| Crystal | Symmetry | Case | Method | Remark | Result |
|---|---|---|---|---|---|
| YAl3N4 | Cm | K on Al's site, an ordered alloy, on the 2a site with 4 N neighbours at a mean 1.95 Å, with the pure elements as reservoirs | rev-vdW-DF2 with HSE06 band edges | not checked against measurements | formation energy with Fermi level in mid gap 5.75 eV; most stable charge with Fermi level in mid gap -2 e |
| amorphous indium-zinc oxide (1:1 In:Zn) | - | O atom (of a hydroxyl; neighbours Zn at 2.00 Å (which has 4 O), In at 2.20 Å (5 O), In at 2.22 Å (5 O); H at 1.009 Å; 1.01 Å from the defect) at an O vacancy holding two H (charge +2; as one H on metal and a hydroxyl; the missing O was bonded to 2 In and 2 Zn; nearest metals Zn at 1.9 Å, In at 2.1 Å, Zn at 2.6 Å, In at 3.0 Å and In at 3.6 Å) | r2SCAN | not checked against measurements; a learned potential made the glass; without the cell's charged background, about 0.2 eV higher per unit of positive charge; with the core hole its sign may differ | initial-state O 1s binding-energy shift (relative to its element's mean in the defect-free film) 0.94 eV; initial-state O 1s binding-energy shift (relative to the same atom without the defect) 1.30 eV |
| (0001) face of alpha-quartz SiO2 bearing 9.7 geminal silanols per square nanometer | - | etch step (*O)2SiF2 + HCl(g) + NH3(g) → (*O)SiClF2 + *OH + NH3(g) (HCl breaking the Si-O back bond, with NH3 as the proton's relay), 1.44 nm² cell | rev-vdW-DF2//r2SCAN+rVV10 | r2SCAN+rVV10 missed its lab check on barriers; a higher saddle may lie on the way; the saddle covers only a later part of the step | transition-state energy (relative to the separated reactants) 0.29 eV |
| isolated slab with 6 metal-atom layers built from bulk P21/c ZrO2 in the (001) orientation | - | 2×1 cell, bare, doped with 2 Gd for Zr and 1 O vacancy per 54 Å² cell, dopants in the outermost cation layer | LDA on r2SCAN+rVV10 geometries | not checked against measurements | solution energy (taking up bixbyite Gd2O3 and giving off monoclinic ZrO2) -0.323 eV per Gd; change on doping in the vacuum-level step (face near the dopants minus far face) -1.14 eV |
| amorphous InGaZnO4 quenched at 3 K/ps | - | Zn atom (bonded to 4 O at 1.87 to 2.06 Å), defect-free, quenched sample 6 | HSE06 on r2SCAN geometries | such values missed their lab check; a learned potential made the glass | quadrupole coupling C_Q of ⁶⁷Zn 20.9 MHz |
| cubic AlAs | F-43m, #216 | under a constant hydrostatic pressure of 8 GPa, in tension along [100], other stresses relaxed, stress and strain counted from the hydrostatic state | r2SCAN | past the first instability in r2SCAN | transverse strain (perpendicular to the load and to [010], at 22.5% tensile strain) -6.0 %; transverse strain (perpendicular to the load and to [010], at 25% tensile strain) -6.4 %; transverse strain (perpendicular to the load and to [010], at 27.5% tensile strain) -6.8 %; transverse strain (perpendicular to the load and to [010], at 30% tensile strain) -7.5 %; transverse strain (perpendicular to the load and to [010], at 32.5% tensile strain) -8.5 %; transverse strain (perpendicular to the load and to [010], at 35% tensile strain) -10.3 % |
| Ni on the Sc site at the Σ3 (112)[1-10] symmetric tilt GB in L1_2 Al3Sc | - | 1.22 solute atoms per nm² | LAK + Landauer transport | the same calculation in r2SCAN missed its lab check on pure metals' clean boundaries; may not be converged | specific resistance added to the clean boundary's 0.24 fΩ m²; specific resistance 2.02 fΩ m²; mean electron reflection probability 53.1 %; Landauer conductance per area 0.2631 ×10¹⁵ S/m² |
| wurtzite-type AlN with Y substituting 16.7% of the cations in c-axis-oriented columns | - | stress-free, Al40Y8N48 cell, uniform polarization reversal through the layered hexagonal structure | r2SCAN+rVV10 | not checked against measurements | switching barrier 303.5 meV per formula unit; energy of the reversed state relative to the start, with the dopants left in place -0.1 meV per formula unit |
| diamond cubic Si | - | Au_Si–Si_i pair, net spin 1 μB at charge 0 and 0 μB at charge -1, in a metastable form at charge 0 | HISS | it has rearranged away from the named sites; one charge is never the lowest (negative U); such values missed their lab check | vertical emission energy if radiative (electron capture at charge 0) 0.12 eV; vertical photoionization energy (electron release from charge -1) 0.99 eV; vertical emission energy if radiative (hole capture at charge -1) 0.44 eV; vertical photoionization energy (hole release from charge 0) 1.30 eV |
| CH3N(CH3)CHCH adsorbed on Al-terminated NiAl(100) | - | - | r2SCAN+rVV10//rev-vdW-DF2 | the same calculation in rev-vdW-DF2 missed its lab check | formation energy (against CH4(g), NH3(g) and H2(g)) 2.63 eV |
| cubic InP | F-43m, #216 | P_In–P_In pair, charge -1, spin 1/2, about C1 symmetry, nucleus: In with 4 P at 2.55 to 2.57 Å, 3.74 Å from the atom with the most spin | r2SCAN on HSE06 geometries | this charge is never the stable one | net spin on the atom (in its Voronoi cell) 0.023 electrons |
| bare Co(0001) | - | C atom (bonded to H and 2 N; C-N 1.33 to 1.35 Å) of intact adsorbed 1,2,4-triazole, coverage 1.19 per nm² | r2SCAN+rVV10 | - | bond length C-H 1.08 Å; height above the adsorbate-free surface's top heavy atom 3.2 Å |
| pristine wurtzite ZnO(10-10) | - | F atom (bonded to 3 Zn of the surface) of reacted MoF6 (split into F5MoO (with O from the slab, on Zn) and F (on Zn)), coverage 0.75 per nm² | HSE06 ΔSCF on r2SCAN+rVV10 geometries | not checked against measurements; other products may be lower | core-level F 1s binding-energy shift (relative to F bonded to Mo in gaseous MoF6) -2.96 eV |
| a-CaMgSi2O6 | - | reaction Ca-O + NH3 → Ca-NH2 + H-O of one molecule with one Ca-O bond, at one 2.44 Å bond picked as typical, with the attacked Ca bonded to 5 O, and the leaving O to 1 Si, 1 Mg and 2 Ca at angles of 90°, 95° and 123° to the bond | PBE0-D3(BJ) on r2SCAN+rVV10 geometries | not checked against measurements; a learned potential made the glass; the search is unsure in glasses with a metal | energy of the molecule beside the bond before it reacts (relative to the free gas and the empty glass) 0.28 eV |
| vacancy-compensated Ho-doped ZrO2 (monoclinic, P21/c) with 18.8% Ho on cation sites and 4.69% vacancies on O sites | - | stress-free, one quasi-random Zr26Ho6O61 cell | r2SCAN+rVV10 | - | mean static permittivity (at fixed strain) 18.7; lowest principal static permittivity (at fixed strain) 16.5; middle principal static permittivity (at fixed strain) 19.2; highest principal static permittivity (at fixed strain) 20.4 |
| HfO2:Sc (Pca2₁, 6.25% cation-site substitution, 1.56% of O sites vacant for charge balance) | - | (001) film at -1% biaxial strain, one quasi-random Hf30Sc2O63 cell, uniform polarization reversal through the tetragonal structure | r2SCAN+rVV10 | - | volume per cation site (at the transition state) 32.65 Å³; calculated band gap (at the transition state) 4.54 eV |
| interfacial P at coincident Cu(111)/w-AlN(0001) (Al-terminated) | - | one solute atom per 0.72 nm², matched at 13:9 surface cells, rotated by 13.9°, AlN strained by -2.2% and -2.2% | RPBE | not checked against measurements; an idealized interface, with no sites tried inside the AlN | segregation energy from a substitutional site in bulk Cu (negative if bound) (most stable site) -0.73 eV |
| the gas-phase oxidative addition Rh(Me-amd)(CO)2 + GeH4 → RhH(Me-amd)(GeH3)(CO)2 | - | Me-amd: N,N'-dimethylacetamidinate | ωB97X-D3(BJ) | - | Hirshfeld charge on the Rh in the first reactant 0.22 e; Ge-H distance (reacting bond in the second reactant) 1.53 Å; Ge-H Mayer bond order (reacting bond in the second reactant) 0.96; Hirshfeld charge on the Ge in the second reactant 0.24 e |
| A-type La2O3 | - | Cr_La center, net spin 1 μB at charge +4 and 0 μB at charge +3 | HISS | an unsure charge correction; the host itself traps this carrier about as well; this method missed its lab check | transition level above valence band (+4/+3) 0.89 eV; transition level below conduction band (+4/+3) 5.00 eV |
| h-BN | - | C_N–C_N pair, at the measured lattice, charge +1, spin 1/2, about C2v symmetry, nucleus: B with 2 N at 1.42 to 1.43 Å and 1 C at 1.52 Å, 1.52 Å from the atom with the most spin, mean of 2 alike | r2SCAN on HSE06 geometries | in a test radical the isotropic part was over 25% off the all-electron value | isotropic ¹¹B hyperfine coupling a -9.37 MHz; axial ¹¹B hyperfine coupling b (A∥ = a + 2b) -0.89 MHz |
| periclase (MgO) | - | Hg_Mg center, charge -1, spin 1/2, about Oh symmetry, nucleus: O with 6 Mg at 2.08 to 2.13 Å, 4.74 Å from the atom with the most spin, mean of 24 alike | r2SCAN on HSE06 geometries | in a test radical the isotropic part was over 25% off the all-electron value | isotropic ¹⁷O hyperfine coupling a -4.86 MHz; axial ¹⁷O hyperfine coupling b (A∥ = a + 2b) -0.21 MHz |
| tetragonal rutile SnO2 | - | Ir_Sn center, net spin 2 μB at charge +1 and 1 μB at charge 0 | HSE06 | - | transition level above valence band (+1/0) 1.73 eV; transition level below conduction band (+1/0) 1.13 eV |
| reaction Ni(cyclo[C(CHCH3)CHCHCHCH])(EtCp)* → Ni(EtCp)* + cyclo[C(CHCH3)CHCHCHCH]* on Ni-terminated δ-Ni2Si(100) (axes b < a < c) | - | - | harmonic transition-state theory on RPBE//rev-vdW-DF2 | an adsorbate's ring lies on the surface, and has nearly left its metal; the saddle has no imaginary mode on a rigid slab; the barrier may be too low, as DFT didn't follow the whole path | log10 of the forward rate constant in s⁻¹ (200 °C) 5.6; log10 of the forward rate constant in s⁻¹ (300 °C) 6.8; log10 of the forward rate constant in s⁻¹ (400 °C) 7.7 |
| amorphous gallium-zinc oxide (1:5 Ga:Zn) | - | Ga atom (bonded to 5 O; to 4 O without the defect; 3.79 Å from the defect) at an O vacancy holding one H (charge +1; as H on metal; the missing O was bonded to 1 Ga and 3 Zn; nearest metals Ga at 1.8 Å, Zn at 2.0 Å, Zn at 2.5 Å, Zn at 2.7 Å and Ga at 3.2 Å) | HSE06 on r2SCAN geometries | such values missed their lab check; a learned potential made the glass; the sign means little, as η is near 1 | quadrupole coupling C_Q of ⁷¹Ga 8.5 MHz |
| HfO2 | - | O PKA, monoclinic baddeleyite structure, axes a < b < c, β = 99°, bonded to 3 Hf, 192-atom cell at 0 K, kicked along [0.28 -0.91 -1], 45° from pointing at a bonded neighbour, on a line that passes 0.3 Å from the O atom 2.5 Å ahead, one trajectory after a recoil of 39.1 eV | r2SCAN molecular dynamics | the pseudopotentials are a few % off in the closest collision | time of the highest potential energy 15.3 fs; distance of the struck atom from its site (at the highest potential energy) 2.13 Å; closest Hf-Hf approach in the cell 2.75 Å; closest Hf-O approach in the cell 1.29 Å; closest O-O approach in the cell 1.01 Å |
| cubic Mo3Si | Pm-3n, #223 | titanium impurity atoms dissolved, rich limits set by the pure elements or spontaneous vacancies, ignoring other compounds | RPBE on r2SCAN geometries | not checked against measurements | equilibrium activation energy of diffusion as an interstitial, from its most stable site (Mo-rich) 8.03 eV; equilibrium activation energy of diffusion as an interstitial, from its most stable site (Si-rich) 8.44 eV |
| short-circuited Ru(0001)/HfO2(111)/Ru(0001) capacitor with a polar Pca2_1 film | - | 6 cation planes thick, hcp Ru strained to fit the film, abrupt single-domain model, polarization counted from cubic fluorite, with 1/2 O added for each outermost cation at its top interface | r2SCAN+rVV10 | not checked against measurements; such voltages were far off in lab checks, mostly with the wrong sign | built-in voltage (top electron barrier minus bottom, at zero displacement field) 0.43 V |
| aqueous cleavage of the Hf-O bond of Hf(OH)3-OY(OH)2(H2O) (a cluster model of doped or mixed HfO2) by acid hydrolysis with H3O⁺ | - | 3 further explicit waters, etchant at 1 mol/L, hydrolysis | ωB97M-V/C-PCM//B3LYP-D4 | this method missed its lab check; the metal has fewer neighbors than in many solids, so may react far more easily than its film; the metal may hold too few waters; ωB97M-V's barriers on metals are below measured ones; forms with a further bridge, which can be much lower, were left out | Gibbs energy barrier at 25 °C (largest rise from the reactants or any minimum reached first) 48.1 kJ/mol; log10 of the Eyring rate per bond in s⁻¹ (25 °C, 1 mol/L of etchant) 4.4 |
| isolated slab with 3 metal-atom layers built from bulk P21/c Hf0.5Zr0.5O2 in the (-111) orientation | - | Hf and Zr in alternate planes, with 4 × (O replaced by 2 F) on each face per 44 Å² cell | r2SCAN+rVV10 | not checked against measurements | change from the bulk in the spacing between cation layers 1 and 2 (counted from the face with the higher vacuum level) 5.0 %; change from the bulk in the spacing between cation layers 2 and 3 (counted from the face with the higher vacuum level) 5.1 % |
| reaction SiH2(OH)-SiH3 + NH2O⁻ (Si-Si cleavage, aqueous, Si cluster model) | - | 3 further explicit waters, etchant at 1 mol/L, associative path | PBE0-D3(BJ)/SMD//B3LYP-D4 | this method missed its lab check; the change with temperature is unreliable | log10 of the Eyring rate per bond in s⁻¹ (80 °C, 1 mol/L of etchant) 7.0 |
| pristine (010) facet of Pnma NiSi (smallest lattice constant b) | - | O atom (bonded to C, and to Si of the surface) of intact adsorbed dicobalt hexacarbonyl tert-butylacetylene, coverage 0.44 per nm² | RPBE ΔSCF on r2SCAN+rVV10 geometries | its lab check passed, but had no case like this; the thin slab distorts; the surface is metastable, as it has a lower form; partly dissociated, with a bond stretched by over 18%; a bond of the surface opens | core-level O 1s binding energy (from the Fermi level, calibrated to one measured line) 532.31 eV |
| Bi on Ta's site in amorphous Cu50Ta50 | - | mean over sites | PBEsol on r2SCAN geometries | not checked against measurements; a learned potential made the glass; only 2 sites gave a value; sites were chosen for an easy hop of the host's atom | binding energy to a neighbouring Ta vacancy (positive if they attract) 0.66 eV |